Formula & Symmetry & experimental value & Theory & ΔH$_{f}$ [eV/atom] \\
\hline
CsNO2 & Cmcm & CsNO2 (Pm-3m): formation enthalpy = -85 kcal/mol (298 K) & r2SCAN meta-GGA & -1.0 \\